Crystal	Symmetry	Theory	net spin moment [μB per atom]
triclinic NaSr₇Ti₆Ir₂O₂₄	#1	DFT-HSE06	0.07